DFT results

La2Rh3AuGa4 [P-4m2], neutral V_La center, 30 atoms per supercell, pure elements as reference; GGA-PBEsol; defect formation enthalpy ΔHf: 3.88 eV
WC-type ZrTe, Ag_Zr center, 1 out of 18; rev-vdW-DF2 (remark: doubtful: it includes the strain energy of another functional's geometry); substitutional energy: 2.61 eV
InGaSe3 [P21/m]; rVV10; lowest q = 0 optical phonon frequency ν_opt (minus sign if imaginary): 24.71 1/cm
USbBi [P4/nmm], Cd substituting for Bi, 1 in 8; SOGGA11; electronic density of states near the Fermi level (within about 0.4 eV): 2.157 states/eV per atom; M_tot per cell: 0.005 μB; largest atomic spin magnetic moment: 1.964 μB
(110) Ge4C surface [C2/m], 7.2 Å thick; GGA-PBEsol; workfunction: 4.28 eV
BaRh2GeP [I4mm], (100) surface, 6.0 Å film; HSE; calculated band gap Eg: 0.00 eV
FeWO4Cl [P4/nmm], neutral V_W center, 28-atom supercell; LDA+U (remark: not the ground state); M_tot per cell: 14 μB; largest atomic spin magnetic moment: 3.304 μB
ordered Tl2Cd0.5Hg0.5Se2 [P2/m]; DFT-LDA; volume per atom: 26.8 Å3/atom